{"formula": "zincblende boron monophosphide", "case": "(110) slab, 6.4 Å thick", "xc": "HSE06 hybrid DFT", "calculated band gap [eV]": 1.45, "expt.": "bulk BP (F-43m): band gap 2.0 eV (298 K)"}